Calculated properties

| Formula | Symmetry | System | Theory | Remark | Result |
|---|---|---|---|---|---|
| theta-Al2O3 | - | pair made of a hydrogen interstitial and a hydrogen interstitial, charge +1, spin 1/2, about C1 symmetry, nucleus: O with 3 Al at 1.78 to 1.92 Å, 2.19 Å from the atom with the most spin | DFT-HSE06 | this charge is never the stable one | isotropic ¹⁷O hyperfine coupling a -38.8 MHz; axial ¹⁷O hyperfine coupling b (A∥ = a + 2b) -7.23 MHz; quadrupole coupling eQVzz/h of ¹⁷O 2.96 MHz; field-gradient asymmetry η 0.25; net spin on the atom (in its Voronoi cell) 0.041 electrons; net s spin on the atom (in its PAW sphere) 0.005 electrons |
| baddeleyite (O2Zr) | - | pair made of a silicon atom occupying a zirconium lattice site and a tantalum atom occupying a zirconium lattice site, charge 0, spin 1/2, about C1 symmetry, nucleus: O with 3 Zr at 2.07 to 2.17 Å, 2.8 Å from the atom with the most spin | PBEsol on HSE06 geometries | this charge is never the stable one | isotropic ¹⁷O hyperfine coupling a -24.9 MHz; axial ¹⁷O hyperfine coupling b (A∥ = a + 2b) -2.41 MHz; quadrupole coupling eQVzz/h of ¹⁷O -1.00 MHz; net spin on the atom (in its Voronoi cell) 0.034 electrons |
| cubic O3Y2 | Ia-3, cubic | aluminum atom occupying an yttrium lattice site, charge -1, spin 1/2, on the Y site with 6 O at a mean 2.28 Å, about C1 symmetry, nucleus: O with 1 Al at 1.85 Å and 3 Y at 2.42 to 2.47 Å, 2.47 Å from the atom with the most spin | PBEsol on HSE06 geometries | - | isotropic ¹⁷O hyperfine coupling a -20.5 MHz; axial ¹⁷O hyperfine coupling b (A∥ = a + 2b) -1.62 MHz; quadrupole coupling eQVzz/h of ¹⁷O -2.25 MHz; net spin on the atom (in its Voronoi cell) 0.037 electrons |
| MgO | Fm-3m | F on O's site next to a vacancy of Mg, charge +1, spin 1, about Cs symmetry, nucleus: O with 6 Mg at 2.06 to 2.14 Å, 2.94 Å from the atom with the most spin, mean of 3 alike | PBEsol on HSE06 geometries | HSE06, which gave the structure, may spread the hole too far | isotropic ¹⁷O hyperfine coupling a -0.55 MHz; axial ¹⁷O hyperfine coupling b (A∥ = a + 2b) -3.06 MHz; quadrupole coupling eQVzz/h of ¹⁷O -0.69 MHz; net spin on the atom (in its Voronoi cell) 0.041 electrons |
| monoclinic HfO2 | - | pair made of a nitrogen atom occupying an oxygen lattice site and a strontium atom occupying a hafnium lattice site, charge +2, spin 1/2, on the O site with 3 Hf at a mean 2.08 Å, about C1 symmetry, nucleus: O with 1 N at 1.38 Å and 3 Hf at 2.24 to 2.37 Å, 1.38 Å from the atom with the most spin | DFT-HSE06 | - | isotropic ¹⁷O hyperfine coupling a -13.8 MHz; axial ¹⁷O hyperfine coupling b (A∥ = a + 2b) -20.6 MHz; quadrupole coupling eQVzz/h of ¹⁷O -11.8 MHz; field-gradient asymmetry η 0.41; net spin on the atom (in its Voronoi cell) 0.104 electrons; net s spin on the atom (in its PAW sphere) 0.002 electrons |
| monoclinic Ga2O3 | - | pair made of a calcium atom occupying a gallium lattice site and a hydrogen interstitial, charge +1, spin 1/2, on the Ga site with 6 O at a mean 2.00 Å, about C1 symmetry, nucleus: O with 3 Ga at 1.86 to 1.95 Å, 2.77 Å from the atom with the most spin | PBEsol on HSE06 geometries | - | isotropic ¹⁷O hyperfine coupling a -5.03 MHz; axial ¹⁷O hyperfine coupling b (A∥ = a + 2b) -11.1 MHz; quadrupole coupling eQVzz/h of ¹⁷O 5.83 MHz; net spin on the atom (in its Voronoi cell) 0.069 electrons |
| ordered Hf0.5Zr0.5O2 | Pc, monoclinic | pair made of an aluminum atom occupying a zirconium lattice site and a tantalum atom occupying a hafnium lattice site, polar orthorhombic phase, Hf and Zr in alternate (001) planes, charge +1, spin 1/2, about C1 symmetry, nucleus: O with 1 Ta at 2.04 Å and 2 Zr at 2.04 to 2.33 Å, 2.67 Å from the atom with the most spin | PBEsol on HSE06 geometries | a lower, rearranged state exists | isotropic ¹⁷O hyperfine coupling a -6.43 MHz; axial ¹⁷O hyperfine coupling b (A∥ = a + 2b) -12.9 MHz; quadrupole coupling eQVzz/h of ¹⁷O 2.12 MHz; net spin on the atom (in its Voronoi cell) 0.081 electrons |
| hexagonal La2O3 | P-3m1 | Al on La's site next to interstitial O, charge +1, spin 1/2, about C1 symmetry, nucleus: O with 4 La at 2.36 to 2.41 Å and 1 O at 2.71 Å, 2.71 Å from the atom with the most spin | DFT-HSE06 | - | isotropic ¹⁷O hyperfine coupling a -6.56 MHz; axial ¹⁷O hyperfine coupling b (A∥ = a + 2b) -6.02 MHz; quadrupole coupling eQVzz/h of ¹⁷O -0.35 MHz; field-gradient asymmetry η 0.73; net spin on the atom (in its Voronoi cell) 0.033 electrons; net s spin on the atom (in its PAW sphere) 0.001 electrons |
| quartz (O2Si) | P3221, trigonal | pair made of a sulfur atom occupying an oxygen lattice site and an oxygen self-interstitial, charge -1, spin 1/2, about C1 symmetry, nucleus: O with 2 Si at 1.62 Å, 2.77 Å from the atom with the most spin | DD-PBE0 on HSE06 geometries | this charge is never the stable one | isotropic ¹⁷O hyperfine coupling a -8.92 MHz; axial ¹⁷O hyperfine coupling b (A∥ = a + 2b) -2.79 MHz; quadrupole coupling eQVzz/h of ¹⁷O -5.99 MHz; net spin on the atom (in its Voronoi cell) 0.020 electrons |
| zircon-type O4SiZr | - | pair made of a fluorine atom occupying an oxygen lattice site and a fluorine atom occupying an oxygen lattice site, charge +1, spin 1/2, about C2 symmetry, nucleus: O with 1 Si at 1.63 Å and 2 Zr at 2.16 to 2.24 Å, 2.24 Å from the atom with the most spin, mean of 2 alike | DD-PBE0 on HSE06 geometries | this charge is never the stable one | isotropic ¹⁷O hyperfine coupling a 1.39 MHz; axial ¹⁷O hyperfine coupling b (A∥ = a + 2b) -0.69 MHz; quadrupole coupling eQVzz/h of ¹⁷O -3.09 MHz; net spin on the atom (in its Voronoi cell) 0.009 electrons |
| anatase TiO2 | I41/amd | N on O's site next to Y on Ti's site, charge -1, spin 1/2, about C2v symmetry, nucleus: O with 3 Ti at 1.84 to 2.01 Å, 3.91 Å from the atom with the most spin, mean of 2 alike | DD-PBE0 on HSE06 geometries | this charge is never the stable one | isotropic ¹⁷O hyperfine coupling a 2.09 MHz; axial ¹⁷O hyperfine coupling b (A∥ = a + 2b) 0.16 MHz; quadrupole coupling eQVzz/h of ¹⁷O -0.61 MHz; net spin on the atom (in its Voronoi cell) -0.001 electrons |
| HfSiO4 | I41/amd | Al on Si's site next to Ti on Hf's site, charge +1, spin 1, about C1 symmetry, nucleus: O with 1 Si at 1.62 Å and 2 Hf at 2.11 to 2.35 Å, 2.71 Å from the atom with the most spin | DFT-HSE06 | - | isotropic ¹⁷O hyperfine coupling a -3.54 MHz; axial ¹⁷O hyperfine coupling b (A∥ = a + 2b) -4.15 MHz; quadrupole coupling eQVzz/h of ¹⁷O 3.13 MHz; field-gradient asymmetry η 0.74; net spin on the atom (in its Voronoi cell) 0.044 electrons; net s spin on the atom (in its PAW sphere) 0.001 electrons |